DFT results

| Compound | Space group | Case | Method | Result |
|---|---|---|---|---|
| LaFAt2 | R3m | nanosheet, 4-layer | HSE06+D3 | computed minimum direct energy gap 3.105 eV |
| Te4O9 | R-3 | Mn substituting for Te (4-fold site), 1 in 8 | LDA+U | net μ_spin per cell 3 Bohr magnetons; largest on-site spin moment 2.987 Bohr magnetons |